Simulation summary

| Compound | System | Method | Remark | ZnCl displacement along the outward normal at t = 10.25 fs [Å] | ZnCl displacement along the outward normal at t = 21.63 fs [Å] | ZnCl displacement along the outward normal at t = 33.74 fs [Å] | ZnCl displacement along the outward normal at t = 46.46 fs [Å] | ZnCl displacement along the outward normal at t = 59.17 fs [Å] | ZnCl displacement along the outward normal at t = 71.74 fs [Å] |
|---|---|---|---|---|---|---|---|---|---|
| restructured form of amorphous InGaZnO₄ with OH, subsequently with OH swapped for Cl at 6.9/nm² | recoil ejection of ZnCl from the surface, kick along the outward normal to the group ZnCl as a whole with ligands that it shared with its neighbours, which has 3 Zn-O, 1 Zn-Cl and 2 Cl-Zn bonds to the surface and whose Zn lies 1.70 Å below the highest atom, 1.16 nm² cell at 0 K, one trajectory after a recoil of 13.2 eV | r2SCAN molecular dynamics | a learned potential made the glass | 0.510 | 1.04 | 1.56 | 2.08 | 2.57 | 3.02 |